{"compound": "Ag3GeP7", "space_group": "P21/m", "method": "r2SCAN meta-GGA", "mean on site force constant (Ag) [N/m]": 72, "mean on site force constant (Ge) [N/m]": 121, "mean on site force constant (P) [N/m]": 202}
{"compound": "CsHBrCl", "space_group": "Ima2", "method": "r2SCAN+rVV10", "mean phonon frequency (Cs) [cm-1]": 53, "mean phonon frequency (H) [cm-1]": 895, "mean phonon frequency (Br) [cm-1]": 77, "mean phonon frequency (Cl) [cm-1]": 132}
{"compound": "KC3O4N3", "space_group": "C2/m", "system": "holes", "method": "r2SCAN + spin-orbit coupling", "remark": "The undoped crystal's own electrons and holes change the coefficient by 10 μV/K or more up to 10¹⁸ per cm³ at 900 K, and the second set's often at heavier doping and lower temperature too. Those values hang on the gap, and on giving electrons and holes the same relaxation time. r2SCAN usually makes a gap too narrow. HSE06 gives these bands a gap of 1.61 eV", "Seebeck coefficient at 300 K (doping 1e+18 per cm³) [μV/K]": 525, "Seebeck coefficient at 300 K (doping 1e+19 per cm³) [μV/K]": 329, "Seebeck coefficient at 300 K (doping 1e+20 per cm³) [μV/K]": 149, "Seebeck coefficient at 300 K (doping 1e+21 per cm³) [μV/K]": 41}
{"compound": "Cd₂Si₂AsP₃", "space_group": "C2", "system": "valence-band holes", "method": "r2SCAN + spin-orbit coupling", "Seebeck coefficient at 900 K (doping 1e+18 per cm³) [μV/K]": 709, "Seebeck coefficient at 900 K (doping 1e+19 per cm³) [μV/K]": 512, "Seebeck coefficient at 900 K (doping 1e+20 per cm³) [μV/K]": 324, "Seebeck coefficient at 900 K (doping 1e+21 per cm³) [μV/K]": 159}
{"compound": "MnMg₃O₄", "space_group": "Pmmm", "system": "at 600 K", "method": "r2SCAN+U", "frequency below which heat is carried (50%) [cm-1]": 95, "frequency below which heat is carried (90%) [cm-1]": 329}
{"compound": "EuRu2As2", "space_group": "I4/mmm", "method": "r2SCAN meta-GGA", "rms displacement at 298 K (Eu, c) [Å]": 0.092, "rms displacement at 298 K (Eu, perpendicular to c) [Å]": 0.097, "rms displacement at 298 K (Ru, c) [Å]": 0.107, "rms displacement at 298 K (Ru, perpendicular to c) [Å]": 0.062, "rms displacement at 298 K (As, c) [Å]": 0.091, "rms displacement at 298 K (As, perpendicular to c) [Å]": 0.075}
{"compound": "MoZnN₂", "space_group": "P6₃mc", "system": "at 300 K", "method": "r2SCAN meta-GGA", "frequency below which heat is carried in 100 nm grains (50%) [cm-1]": 165, "frequency below which heat is carried in 100 nm grains (90%) [cm-1]": 274}
{"compound": "ZrAgF₆", "space_group": "P-1", "method": "r2SCAN and HSE06", "electronic permittivity": 2.43, "ionic permittivity": 6.37, "refractive index": 1.56, "birefringence": 0.140, "reflectance below the gap": 0.048, "electronic polarisability [Å³ per formula unit]": 9.55}
{"compound": "ZnN₂H₆Se₄", "space_group": "P2₁", "system": "valence-band holes", "method": "r2SCAN + spin-orbit coupling", "remark": "The undoped crystal's own electrons and holes change the coefficient by 10 μV/K or more up to 10¹⁸ per cm³ at 900 K, and the second set's often at heavier doping and lower temperature too. Those values hang on the gap, and on giving electrons and holes the same relaxation time. r2SCAN usually makes a gap too narrow. HSE06 gives these bands a gap of 1.80 eV", "highest power factor over relaxation time (300 K) [×10¹⁰ W/(m K² s)]": 11, "highest power factor over relaxation time (600 K) [×10¹⁰ W/(m K² s)]": 19, "highest power factor over relaxation time (900 K) [×10¹⁰ W/(m K² s)]": 20}
{"compound": "Hg2As3Br", "space_group": "C2/c", "system": "electrons", "method": "HSE06 + spin-orbit coupling", "Seebeck coefficient at 600 K (doping 1e+18 per cm³) [μV/K]": -543, "Seebeck coefficient at 600 K (doping 1e+19 per cm³) [μV/K]": -348, "Seebeck coefficient at 600 K (doping 1e+20 per cm³) [μV/K]": -172, "Seebeck coefficient at 600 K (doping 1e+21 per cm³) [μV/K]": -51}
{"compound": "TiBaTeO₆", "space_group": "P-31c", "method": "HSE06 hybrid DFT", "electronic permittivity": 3.50, "refractive index": 1.87, "birefringence": 0.222, "reflectance below the gap": 0.092, "electronic polarisability [Å³ per formula unit]": 14.8}
{"compound": "TaBiO₄", "space_group": "I4₁/a", "method": "HSE06 hybrid DFT", "electronic permittivity": 5.16, "refractive index": 2.27, "birefringence": 0.080, "reflectance below the gap": 0.151, "electronic polarisability [Å³ per formula unit]": 11.1}
{"compound": "In₂Ir", "space_group": "Fddd", "method": "PBEsol + spin-orbit coupling", "plasma energy (a) [eV]": 4.3, "plasma energy (b) [eV]": 3.5, "plasma energy (c) [eV]": 3.4}
{"compound": "CaBiO3", "space_group": "R3", "method": "HSE06 hybrid DFT", "electronic permittivity": 4.38, "refractive index": 2.09, "birefringence": 0.215, "reflectance below the gap": 0.125, "electronic polarisability [Å³ per formula unit]": 9.41}
{"compound": "Mn₂Ca₃O₇", "space_group": "I4/mmm", "method": "r2SCAN+U and PBEsol+U", "highest polar longitudinal frequency [cm-1]": 805}
{"compound": "TlNa₃O₂", "space_group": "Pnma", "method": "r2SCAN meta-GGA", "rms displacement at 298 K (O, a) [Å]": 0.101, "rms displacement at 298 K (O, b) [Å]": 0.103, "rms displacement at 298 K (O, c) [Å]": 0.113}